Calculated properties

Task: estimate the PBE result for monoclinic HfTiS4 in Pc.
Answer: unit-cell edge length a 6.032 angstrom, lattice parameter b 6.187 angstrom, c lattice constant 6.290 angstrom, ρ 5.088 g/cm³, mean nearest-neighbour distance 2.457 angstrom and lattice angle β of the conventional cell 99.67 degrees

Q: What does PBE give for Ga substituting for Pt in SrPt2 in Fd-3m (1 in 16)?
A: The unit-cell edge length a is 7.885 angstrom, the average distance from the impurity site to the 6 nearest atoms is 2.698 angstrom and the change in average atomic volume is 0.175 %.

Q: What does PBE give for Cu substituting for Mg in MgSiO3 in C2/m (1 in 6)?
A: The unit-cell edge length a is 10.81 angstrom, the lattice parameter b is 2.785 angstrom, the c lattice constant is 6.514 angstrom, the average distance from the impurity site to the 6 nearest atoms is 2.114 angstrom and the change in average atomic volume is 0.881 %.

Q: What does PBE give for a (11-20) thin film of germanium(II) telluride (approximately 13 Å thick)?
A: The unit-cell edge length a is 4.360 angstrom, the lattice parameter b is 7.305 angstrom, the mean nearest-neighbour distance is 2.807 angstrom and the geometric thickness (center to center of the outermost atoms) is 10.80 angstrom.